Calculated properties

Formula, Symmetry, Case, Theory, Remark, Result
Cu8Ge, I4/mmm, "(100) surface, 15.3 Å film", vdW-DF3-opt1, doubtful: it includes the strain energy of another functional's geometry, specific surface energy 1.74 J/m²
MoVO5, P4/n, "K_Mo center, 1 out of 4", DFT (PBEsol), -, substitution energy E_sub 3.95 eV
Ta3B4, Immm, -, r2SCAN+rVV10, -, DOS within ~0.4 eV of E_F 0.258 states/eV per atom
Al2Ga3YN6, P2, -, RS-DDH, -, median optical transition energy 8.434 eV
Al6N2P3As, Cm, "C_N center (site 1 of 2), 1 out of 6", SCAN+rVV10, -, calculated widest gap in the density of states around E_F 0.778 eV; calculated energy of the lowest unoccupied state relative to the highest occupied state 0.000 eV
GaAl5Cu2La2, Amm2, -, DFT (PBEsol), -, cell volume per atom 19.0 Å³/atom
ZrPd14Au, P4/mmm, "neutral O interstitial, 32-atom cell", r2SCAN+rVV10, -, DOS within ~0.4 eV of E_F 1.065 states/eV per atom
Al2ZnNi2(0001) surface, P-3m1, 4.9 Å thick layer, DFT (PBEsol), -, specific surface energy 1.75 J/m²
NiSrO3(10-10) surface, P63mc, 13.9 Å thick layer, DFT (r2SCAN), -, ionization energy 4.47 eV
CoIr3, P-6m2, -, MACE-MPA-0 (machine-learned potential), -, cell volume per atom 13.8 Å³/atom
GaY3O, Cmcm, -, DFT (PBEsol), -, cell volume per atom 20.4 Å³/atom
W7Mo, R-3m, "Ta substituting for Mo, 1 in 4", vdW-DF3-opt1, -, DOS within ~0.4 eV of E_F 0.537 states/eV per atom
Sn2Cd2P3Sb, C2, -, DFT (PBEsol), -, cell volume per atom 27.0 Å³/atom
Sn6MgBa2(11-20) surface, P-3m1, 10.4 Å thick layer, DFT (r2SCAN), -, DOS within ~0.2 eV of E_F 0.411 states/eV per atom
Cd2GeSe4(101) surface, I-42m, 5.2 Å thick layer, HISS, -, calculated min. direct gap 3.460 eV
MoWSTe3, Cm, "I_Te center (site 1 of 3), 1 out of 12", DFT (r2SCAN), doubtful: it includes the strain energy of another functional's geometry, substitution energy E_sub 0.69 eV
HgMg5O6, C2/m, -, DFT-LDA, doubtful: it includes the strain energy of another functional's geometry, enthalpy of mixing ΔH_mix from the P3221 end members HgO and MgO 62.47 meV atom⁻¹
Ga5AgCa6(010) surface, Cmmm, 15.3 Å thick layer, BEEF-vdW, "doubtful: the cells may differ in a second way, such as a distortion that only some of them made, so their differences needn't come from the stated change", work function 3.35 eV
SnPb2CaTeS3, Pm, -, DFT (PBEsol), doubtful: the gap is so narrow that the bands may be inverted, hole effective mass m_h* harmonically averaged over directions 0.072 m₀
SrCrNiP2, I-4m2, -, DFT (PBEsol), -, unit cell dimension a 3.792 Å; unit cell dimension c 11.58 Å
ScLaSe2, R-3m, -, HSE12s, -, DOS within ~0.2 eV of E_F 0.448 states/eV per atom; average electron speed at the Fermi level 6.528 10⁵ m/s
CoCu2Al3, P3m1, "(11-20) surface, 4.1 Å film", r2SCAN+rVV10, doubtful: it includes the strain energy of another functional's geometry, specific surface energy 1.70 J/m²
Pt3Nb2, Immm, -, DFT (r2SCAN), -, unit cell dimension a 2.797 Å; cell parameter along the b axis 4.018 Å; unit cell dimension c 14.28 Å; density 15.95 g/cc; nearest-neighbor distance averaged over all atoms 2.777 Å; minimum nearest-neighbour distance 2.772 Å
ScYSe2, R3m, "H_i^{0} center, 28-atom supercell", DFT (r2SCAN), -, greatest distance moved by any host atom 0.089 Å
CaCo4In6, I-42m, "(001) surface, 9.5 Å film", SevenNet-0 (machine-learned potential), -, specific surface energy 0.80 J/m²
TaIr, Pmma, "As substituting for Ir (site 1 of 2), 1 in 12", hybrid DFT (HSE06), -, DOS within ~0.4 eV of E_F 0.570 states/eV per atom
Pt2CuZn, R-3m, "neutral Cu vacancy, 36-atom cell, from the pure elements", r2SCAN+SOC, doubtful: it includes the strain energy of another functional's geometry, E_f 0.92 eV
Pt4Rh4Ru(100) surface, I4/mmm, 16.3 Å thick layer, DFT (PBEsol), -, DOS within ~0.2 eV of E_F 1.502 states/eV per atom
SrCaNiZn, R3m, "(11-20) surface, 6.3 Å film", DFT (r2SCAN), -, nearest-neighbor distance averaged over all atoms 2.678 Å; z_max − z_min of the slab's atomic positions 4.351 Å; minimum nearest-neighbour distance 2.304 Å
CsCuCdSe2, Cmme, -, DFT-LDA, -, E_f -0.64 eV atom⁻¹
WSSe, Pnnm, -, r2SCAN+D3(BJ), -, optical absorption threshold at 10 per micron 1.976 eV; reflectivity at 589 nm 37.90 %; real part of the complex refractive index at 589 nm 4.115; 589 nm extinction coefficient 0.585; real part of the complex refractive index at 193 nm 2.081; 193 nm extinction coefficient 2.554
MgLiFrTe2(100) surface, I-4m2, 6.9 Å thick layer, hybrid DFT (HSE06), "doubtful: the cells may differ in a second way, such as a distortion that only some of them made, so their differences needn't come from the stated change", calculated band-gap energy 1.96 eV